Ga1 In3 N5 Sc1 in Imm2 / PBEsol / bulk modulus 146 GPa
Cu2 In1 Rh1 in P4/mmm / r²SCAN / lattice constant a 3.793 Å / lattice constant c 3.946 Å
Ag1 Hf1 In1 Pd1 in F-43m, Zn replacing In, 1 in every 8 substituted / vdW-DF / density of states within about 0.4 eV of the Fermi level 0.434 states/eV per atom
MgY3Sc3Se8 in R-3m, neutral Se vacancy (6-fold site), 30-atom cell, from the pure elements / PET-OMat-S (machine-learned potential) / defect formation energy 4.1 eV
C3 Ga1 Zr4 in P63/mmc, neutral antisite Ga on the Zr sublattice (6-fold site), 48-atom supercell / PBEsol / density of states within about 0.4 eV of the Fermi level 0.262 states/eV per atom
As3 Ga8 Sb5 in Amm2, neutral antisite Ga on the As sublattice (site 2 of 2), 32-atom supercell / HSE06 / calculated widest gap near the Fermi level 0.499 eV / calculated gap between filled and empty levels 0.000 eV
Nb1 Ru2 Ta2 W1(100) surface in Cmmm, 6.7 Å thin film / HSE06 / work function 4.7 eV
As1 Mn1 O8 Y2(100) surface in I-4m2, 7.1 Å thin film / PBEsol / largest spin moment on one atom 1.415 μB
Ir3 Ru3 W2 in P-6m2, neutral vacant Ir site, 24-atom cell, μ_i = μ_i(pure element) / PET-OMat-S (machine-learned potential) / defect formation energy 3.5 eV
Mg1 Sc1 Zn3 in P21/m, neutral vacant Zn site (9-fold site), 40-atom supercell / r²SCAN / mean outward shift of the defect site's first shell of neighbours -0.015 Å / largest shift of a host atom 0.235 Å
Ca2 Hf1 O4(100) surface in Pbam, 14.2 Å thin film / LDA / electron affinity 3.5 eV
Ga1 In2 Te3 in I4/mmm / r²SCAN / volume 29 Å³/atom
Al9 As2 Ge1 In2 Sb10 in Pm, close dopant pair / PBEsol+D3 (remark: doubtful: it includes the strain energy of another functional's geometry) / interaction energy of the pair (negative for attraction) -0.033 eV
Nb1 Te2, Fe replacing Nb in a sheet, 1 in every 12 substituted / HISS / largest spin moment on one atom 3.024 μB
Hf2ZrTiN2 in Amm2, (010) surface, 11.2 Å film / PBEsol / density of states within about 0.2 eV of the Fermi level 0.775 states/eV per atom
Sc3In2Al in P4/mmm, neutral Al vacancy, 24-atom cell, from the pure elements / PET-MAD-S 1.6 (machine-learned potential) / defect formation energy 2.0 eV
Ir5 Ru4 in I4/mmm / HSE06 / density of states within about 0.2 eV of the Fermi level 0.712 states/eV per atom
Cd1 K2 S4 Sn1 in C2, neutral vacant S site (site 1 of 2), 32-atom cell, μ_i = μ_i(pure element) / r2SCAN+rVV10 / defect formation energy 2.0 eV
IrPTe in P21/c / HSE06 / calculated band gap 1.3 eV
Ag1 Ga1 S4 Zn2, (100) surface slab, ~11 Å thick ({110} of the parent tetragonal lattice), outermost S replaced by Te / PBEsol / calculated smallest direct gap 1.048 eV
Nb1 S8 Sn3, Ta replacing Nb in a sheet, 1 in every 4 substituted / optPBE-vdW / work function 5.8 eV
Ag3 Ga2(0001) surface in R-3, 10.7 Å thin film / LDA / work function 4.2 eV
B2 Ba1 Bi1 O7 Sb1 in R3 / r²SCAN / energy of formation -2.2 eV/atom
Cu1 Fr1 O1 in Cmcm / PET-MAD-S 1.6 (machine-learned potential) / volume 28 Å³/atom
As8 Ga1 In7 in P2, Sn replacing As (site 4 of 4), 1 in every 16 substituted / optB88-vdW (remark: doubtful) / substitution energy 1.2 eV
C5 Ta2 W1 Zr2 in C2/m / PET-MAD-S 1.6 (machine-learned potential) / energy of formation -0.7 eV/atom
Br5 Cs2 Li2 Na1 in C2/m / r2SCAN0 / calculated band gap 6.7 eV
MgAlSbTe in Cm / PBEsol / volume 31 Å³/atom
Co1 Ge4 Ni6 in P3m1, neutral vacant Ge site (next to 8 Ni), 33-atom supercell / HSE06 / density of states within about 0.4 eV of the Fermi level 0.374 states/eV per atom
Ni1 Si3 Y2 in P6/mmm, neutral vacant Y site (next to 12 Si), 24-atom supercell / HSE06 / density of states within about 0.4 eV of the Fermi level 0.275 states/eV per atom
bct Sn(001) surface in I4/mmm, 21.9 Å thin film / PBEsol / surface energy 0.5 J/m2; vs measured: Sn (I41/amd): mean surface energy 0.68 J/m² (polycrystal)
H4 Pt1 Sr2 in I4/mmm, Rh replacing Pt, 1 in every 5 substituted / r²SCAN / substitution energy 2.0 eV